crystal  case  method  remark  initial-state Si 2p binding-energy shift from the perfect crystal (one atom 2.5 Å from the defect's centre) [eV]  initial-state C 1s binding-energy shift from the perfect crystal (mean over 2 atoms 2.5 Å from the defect's centre) [eV]  initial-state C 1s binding-energy shift from the perfect crystal (one atom 2.6 Å from the defect's centre) [eV]  initial-state Si 2p binding-energy shift from the perfect crystal (mean over 2 atoms 2.7 Å from the defect's centre) [eV]  initial-state C 1s binding-energy shift from the perfect crystal (one atom 2.8 Å from the defect's centre) [eV]  initial-state C 1s binding-energy shift from the perfect crystal (one atom 3.3 Å from the defect's centre) [eV]
4H-carborundum  Mg_Si-F_C complex, 4H, q = +1, Si site (4 × C at 1.88–1.89 Å) + C site (4 × Si at 1.88–1.90 Å)  DFT-r2SCAN  such values missed their lab check  1.50  -0.91  -0.76  1.46  0.58  0.87